First-principles data

Formula  Symmetry  System  Theory  Remark  Work function [eV]
B1 Nb1 V1  I4/mmm  (0 0 1)-oriented surface, 6.5 Å thick layer  DFT (r2SCAN)  -  3.5
Gd1 Mn2 Si2  I4/mmm  (1 0 0)-oriented surface, 5.8 Å thick layer  DFT-PBEsol  -  4.0
Au4 Cu2 Zn3  C2/m  (0 1 0)-oriented surface, 5.7 Å thick layer  hybrid DFT (HSE06)  -  4.5
HfZrS2Te2  -  Sb substituting for Te in a sheet, 8.33% Sb  DFT (r2SCAN)  doubtful  5.4